Calculated properties

formula  symmetry  method  r2SCAN gap without the coupling [eV]
RbY<sub>2</sub>InS<sub>4</sub>  P-6m2  DFT (r2SCAN)  1.93